SrF2(111), reaction Sr* + F* + Hacac(g) → Sr(acac)* + HF(g) at a top Sr atom (originally bonded to 7 F), 1.29 nm^2 surface supercell / r2SCAN+rVV10 (remark: not checked against measurements) / reaction energy of the ligand's uptake 0.40 eV
fluorinated In2O3(111) surface of the bixbyite phase at a F coverage of 3.4 nm⁻², reaction In* + F* + Si(CH3)3(OCH3)(g) → In(OCH3)* + SiF(CH3)3(g) at a top In atom (originally bonded to 3 O and 3 F), 1.78 nm^2 surface supercell / r2SCAN+rVV10 (remark: not checked against measurements) / reaction energy of the ligand's uptake -0.50 eV
β-ZrF4(100), reaction Zr(THF)* + THF(g) → Zr(THF)2* at a top Zr atom (originally bonded to 6 F), 1.54 nm² cell / ωB97M-V//r2SCAN+rVV10 (remark: not checked against measurements) / reaction energy of the ligand's uptake -1.07 eV
fluorine-terminated m-HfO2(-111) with a F surface density of 18.3 nm⁻², reaction HfCl3* + F* + HCl(g) → HfCl4* + HF(g) at a top Hf atom (originally bonded to already come out onto the surface, 6.3 Å from its site, and has 6 F), for a reconstructed variant of the surface, lateral cell area 1.31 nm² / r2SCAN+rVV10 (remark: not checked against measurements; a state may be metastable; includes a rearrangement of the surface; the surface has many rebuilt forms, and lower ones may exist; the surface is metastable, as it has a lower form) / reaction energy of the ligand's uptake 0.47 eV
HfF4(100), reaction HfI3* + F* + HI(g) → HfI4* + HF(g) at a top Hf atom (originally bonded to 6 F), 1.52 nm^2 surface supercell / rev-vdW-DF2//r2SCAN+rVV10 (remark: not checked against measurements) / reaction energy of the ligand's uptake 0.92 eV
LaF3(0001), reaction La(CH3COO)* + F* + CH3COOH(g) → La(CH3COO)2* + HF(g) at a top La atom (originally bonded to 9 F), 1.33 nm^2 surface supercell / rev-vdW-DF2//r2SCAN+rVV10 (remark: not checked against measurements) / reaction energy of the ligand's uptake -0.13 eV
clean TiO2(110) (rutile), reaction Ti* + H(Me2amd)(g) → Ti(Me2amd)* + H* (on O) (Me2amd = N,N'-dimethylacetamidinate) at a top Ti atom (originally bonded to 5 O), 1.15 nm^2 surface supercell / r2SCAN+rVV10 (remark: not checked against measurements; sensitive to the slab's thickness) / reaction energy of the ligand's uptake -2.31 eV
α-AlF3(01-12) with an added AlF3 monomer, reaction AlH2* + F* + H2(g) → AlH3* + HF(g) at the added Al atom (originally bonded to 5 F), 1.92 nm^2 surface supercell / RPBE//r2SCAN+rVV10 (remark: not checked against measurements; a state may be metastable) / reaction energy of the ligand's uptake 1.95 eV